Task: estimate the r2SCAN+rVV10 result for Si(110), with one H on each top Si atom, after adsorbing 1.6 H per nm² (1.25 nm² cell) (remark: a rebuilt layer, which a real surface needn't reach; this method missed its lab check on level shifts).
Answer: valence-band maximum (VBM) of the upper half-slab on the absolute vacuum scale -4.90 eV and E_LUMO − E_vac for the upper half of the slab -3.63 eV

Task: estimate the PBEsol result for the band of the umbrella of NH3 bonded to Al (3 modes per cell) on (0001) surface of AlN with three quarters of the outermost aluminum atoms bonded to NH₂ and the remainder to NH₃ (1.0 nm² cell) (remark: not checked against measurements; the slab has an unscreened polarization field).
Answer: out-of-plane IR intensity per cell 93 km/mol

Q: What does LAK give for HgPt₂Se₃ in P-3m1, no. 164 (r2SCAN structure)?
A: The ⟨vF⟩ is 5.34 ×10⁵ m/s.

Task: estimate the LC-ωPBE-D3(BJ)/SMD//B3LYP-D4 result for OH⁻-mediated Ti–O bond scission in the TiO₂ model cluster TiF₃-OTi(OH)₃ in water (3 further explicit waters, etchant at 1 mol/L, hydrolysis) (remark: this method missed its lab check; the metal has fewer neighbors than in many solids, so may react far more easily than its film; the metal may hold too few waters; ωB97M-V's barriers on metals are below measured ones; forms with a further bridge, which can be much lower, were left out).
Answer: Gibbs free energy of activation ΔG‡ at 25 °C for the greatest climb from the reactants or any previously reached minimum 44.7 kJ mol⁻¹ and lg(k/s⁻¹) per bond from Eyring theory at 25 °C and c(etchant) = 1 mol/L 5.0

Task: estimate the rev-vdW-DF2//r2SCAN+rVV10 result for the reaction HfCl4 → HfCl3* + Cl* at a full inhibitor layer of aniline (bound by aniline → C6H6N* + H*; 1.4 per nm²), less one molecule per cell, on dried non-crystalline SiO₂ featuring exposed, strained Si sites and free OH groups at an areal density of 1.4 nm⁻² (1.45 nm² cell) (remark: not checked against measurements; one patch of a glass that a learned potential made; the slab has a lower form).
Answer: ETS − E(separated reactants) -0.47 eV, barrier height measured from the adsorbed state 0.75 eV, ETS(inhibited) − ETS(uninhibited), each at its best site 0.13 eV and reaction energy to the adsorbed products, relative to the separated reactants -2.82 eV

Task: estimate the HSE06 result for Bᵢ in monoclinic arsenic triselenide (remark: a lower state may be missing; this method missed its lab check).
Answer: (0/+) CTL above the VBM 1.09 eV, (0/+) CTL below the CBM 0.97 eV, (−/0) CTL above the VBM 1.34 eV and (−/0) CTL below the CBM 0.72 eV

Task: estimate the HSE06 on r2SCAN geometries result for an O atom (bonded to 1 In, 1 Ga and 1 Zn; 3.22 Å from the defect) at interstitial H (charge +1; as a hydroxyl; nearest metals Zn at 2.5 Å, Zn at 2.5 Å, In at 2.6 Å, Zn at 2.7 Å and In at 2.7 Å) in amorphous In-Ga-Zn oxide (In:Ga:Zn = 1:1:4) (remark: such values missed their lab check; a learned potential made the glass; includes a lasting rearrangement of the glass).
Answer: ¹⁷O quadrupolar coupling constant C_Q 5.41 MHz

Task: estimate the r²SCAN result for the V_O-In_Sn complex in rutile tin dioxide in P4₂/mnm, no. 136 (charge +1) (remark: such values missed their lab check).
Answer: O 1s EB(defective) − EB(pristine) in the initial-state picture for an atom 2.1 Å from the defect centre 0.63 eV, initial-state O 1s core-level binding-energy shift relative to the perfect crystal, averaged over 2 atoms 2.3 Å from the defect center 0.11 eV, O 1s EB(defective) − EB(pristine) in the initial-state picture for an atom 2.5 Å from the defect centre -0.10 eV, initial-state O 1s core-level binding-energy shift relative to the perfect crystal, averaged over 2 atoms 3.1 Å from the defect center 0.68 eV, initial-state O 1s BE shift vs. pristine bulk (one atom at 3.2 Å from the defect center, lower-valued of 2 distinct environments there) -0.11 eV and initial-state ΔEB(O 1s) w.r.t. perfect crystal (avg. of 2 atoms at r = 3.2 Å from defect center, higher-valued of 2 site types at this r) 0.56 eV